Task: estimate the r2SCAN+rVV10 result for Ba2Sr2Bi2Se (I4/mmm).
Answer: electron occupation of the 4p subshell per selenium atom 5.4 and mean energy of the filled selenium 4p states measured from the valence band edge -3.47 eV

Q: What does r2SCAN meta-GGA give for orthorhombic PbB4S7 (Pmn21)?
A: The Bader volume averaged over Pb sites is 24.2 Å3, the Bader volume averaged over B sites is 3.8 Å3 and the Bader volume averaged over S sites is 22.4 Å3.